Calculated properties

1. amorphous Si37.7Al2.4O21.6N38.3: r2SCAN with HSE06's shift (remark: a learned potential made the glass) calculated Tauc gap 4.84 eV, refractive index at 633 nm 1.876